Simulation summary

Formula & Symmetry & System & Functional & Remark & Mean electron mass [electron masses] \\
\hline
SnZnS2 & Cm & sheet, 3 layers & r2SCAN+D3(BJ) & - & 0.33 \\
Hf3Zr2Se10 & C2/m & - & rev-vdW-DF2 & doubtful & 0.47 \\
Cs2Tl3Cl5 & C2/m & - & DFT (r2SCAN) & - & 0.86 \\
In10AlGaP12 & Cm & - & MVS & - & 0.17 \\
Sr2TeH2 & I4/mmm & - & DFT (PBEsol) & doubtful & 0.37 \\
MgCd2Cl6 & C2/m & - & r2SCAN+D3(BJ) & - & 0.43 \\
BaSrLaTaO6 & Cm & - & DFT (PBEsol) & - & 0.87 \\
LuGaO3 & R-3c & - & DFT (PBEsol) & - & 0.37 \\
BaHAt & P4/nmm & - & mBEEF & - & 0.53 \\
SrFe2O6 & P-31m & - & DFT (r2SCAN) & not the ground state; doubtful & 2.19 \\
ordered Mg0.8Zn0.2S0.8Te0.1Se0.1 & Cm & - & DFT (PBEsol) & - & 0.20 \\
Sr5O4 & I4/m & - & hybrid DFT (HSE06) & doubtful & 0.69 \\
4H-cadmium bromide & - & nanosheet, 2 layers & DFT-LDA & - & 0.28 \\
half-Heusler TiIrAs & - & - & HISS+SOC & - & 0.29 \\
TaWReS6 & Cm & - & HSE06+D3(BJ) & - & 0.77 \\
KIrS2 & R-3m & - & DFT (PBEsol) & - & 0.38 \\
LiZrRhPb & F-43m & - & DFT (r2SCAN) & - & 2.31 \\
Y2O3 (yttrium oxide) & C2/m & - & HISS & - & 0.77 \\
SiSe2 & P-4m2 & sheet, 3 layers & HSE06+D3 & - & 0.24 \\
ordered AuIn0.5Al0.5Te2 & I-42m & - & hybrid DFT (HSE06) & - & 0.04 \\
Cs2PbBr4 & C2/m & - & HISS+SOC & - & 0.73 \\
Sr2Ca2SbBiO & I4mm & - & HISS+SOC & - & 0.22 \\
ordered MgSn0.5Ge0.5N2 & Pc & - & r2SCAN+rVV10 & - & 0.22 \\
HfPt2S2Se4 & C2/m & sheet, 2 layers & rev-vdW-DF2 & - & 0.71 \\